Calculated properties

Compound; Symmetry; System; Functional; Remark; Mean electron effective mass [m_e]; expt.
rubidium gold selenide RbAu3Se2; P-3m1; +3.6% equibiaxial strain in (0001), other strain components zero; PBEsol; -; 0.30; -
K3Cl2I; P-6m2; -; PBE; -; 0.42; -
Ca2SbTaO6; I4/m; -; r2SCAN; -; 0.56; -
lead zirconium titanium oxide Pb3ZrTi2O9; Cmmm; -; LAK; doubtful; 0.79; -
M'-LuTaO4; -; -; PBE; -; 1.93; -
cadmium gallium oxide Cd3Ga2O6; R3m; -; mBJ; -; 0.33; -
yttrium indium gallium nitride YIn2Ga9N12; P1; -1.5% equibiaxial strain in (010); PBE; -; 0.14; -
alpha-PbO2-type SnO2; Pbcn; -; r2SCAN; -; 0.21; SnO2 (P42/mnm): electron mass 0.3 m_e (density-of-states)